{"formula": "HfRhBi", "sg": "F-43m", "case": "(110) surface", "xc": "r²SCAN+rVV10", "surface energy [J/m2]": 1.72}
{"formula": "orthorhombic Mo2C8O2NCl4", "sg": "Cmmm, No. 65", "xc": "r2SCAN", "contrast of the reflectance between polarisations at 633 nm [points]": 75}
{"formula": "tetragonal Ag2BaGeS4", "sg": "I-42m, No. 121", "xc": "r2SCAN", "electrons' distance to the next band at their edge [eV]": 2.08, "holes' least distance to the next band, among the states near their edge [eV]": 1.32, "hole mass in the lightest direction [mₑ]": 0.50, "hole mass in the heaviest direction [mₑ]": 0.90, "distance from the holes' edge to the other spin's [eV]": 0.00, "holes' distance to the next band at their edge [eV]": 1.49}
{"formula": "2H-MoS2", "xc": "r²SCAN+D4", "shear modulus [GPa]": 32, "Young's modulus [GPa]": 79, "experiment": "Young's modulus 330 GPa (suspended thin sheets, average)"}
{"formula": "orthorhombic ordered In0.25Ga0.75Se", "sg": "Pnma, No. 62", "case": "(101) face, another cut", "xc": "r²SCAN+rVV10", "surface energy [J/m2]": 0.44}
{"formula": "cubic VCo2Sb", "sg": "Fm-3m, No. 225", "xc": "r2SCAN", "net moment [μB/atom]": 1.00}
{"formula": "triclinic Si3PON5", "sg": "P1, No. 1", "xc": "r2SCAN", "net moment [μB/atom]": 0.00}
{"formula": "tetragonal Pt2IrLaSi", "sg": "P4mm, No. 99", "xc": "r2SCAN", "resistivity at 300 K of a square wire 8 nm wide in r2SCAN [μΩ cm]": 36.4}